With hybrid DFT (HSE06), we obtain for In substituting for V in CV2 (P-3m1) (1 in 18) an electronic DOS in a window of about ±0.4 eV centered on the Fermi energy of 0.347 states/eV per atom. With DFT-PBEsol, we obtain for La2AgSi3 (P-6m2) (remark: without LO-TO splitting) a top zone-centre optical mode of 328 1/cm. Calculations on the neutral Ti vacancy in TaTiSi₄ (F222) (36-atom supercell) with DFT (r2SCAN) yield an electronic DOS in a window of about ±0.4 eV centered on the Fermi energy of 0.288 states/eV per atom. With HSE12, we obtain for the (010) surface plane of Al₃In₂PAs₄ (Cm) (film 4.1 angstroms in thickness) a calculated direct band gap of 2.837 eV. Calculations on GaSc₄N₅ (I4/mmm) with vdW-DF-cx yield a calculated energy gap between occupied and unoccupied states of 0.124 eV. Calculations on the (100) surface plane of Cu₃NiPt₂ (C2/m) (film 7.8 angstroms in thickness) with DFT-PBEsol yield a WF of 5.00 eV. With DFT (r2SCAN), we obtain for LuBiO4 (C2/c) a mean atomic volume of 12.7 Å^3/atom. With PET-OMat-S (machine-learned potential), we obtain for the (110) surface plane of Pt₅Co₃Fe₂ (P4/mmm) (film 7.6 angstroms in thickness) a surface formation energy of 2.18 J m-2. With hybrid DFT (HSE06), we obtain for the (001) surface plane of Nb₂Ti (I4/mmm) (film 9.6 angstroms in thickness) a WF of 3.70 eV. Calculations on a neutral As-on-Sc antisite defect (next to 2 As, 1 S and 3 Te) in Sc₈As₃Te₄S (R-3m) (32-atom supercell) with hybrid DFT (HSE06) yield an electronic DOS in a window of about ±0.4 eV centered on the Fermi energy of 0.337 states/eV per atom. With vdW-DF3-opt2, we obtain for a neutral N interstitial in Ga₂Sc₆O (Fm-3m) (36-atom supercell) an electronic DOS in a window of about ±0.4 eV centered on the Fermi energy of 0.884 states/eV per atom. Calculations on S at the Te position (site 1 of 2) in Bi₃Y₈SbTe₄ (R-3m) (1/8 substitution) with DFT (r2SCAN) yield an electronic DOS in a window of about ±0.4 eV centered on the Fermi energy of 0.407 states/eV per atom.